compound; case; method; remark; C_Q(¹⁷O) [MHz]
a-In–Ga–Zn–O with cation ratio In:Ga:Zn = 1:1:4; "O atom (bonded to 2 In and 2 Zn; 2.48 Å from the defect) at an O vacancy holding one H (charge +1; as H on metal; the missing O was bonded to 2 In and 2 Zn; nearest metals In at 1.9 Å, Zn at 2.0 Å, Zn at 2.2 Å, In at 3.0 Å and Ga at 3.0 Å)"; LAK on r²SCAN geometries; "such values missed their lab check; a learned potential made the glass"; -2.49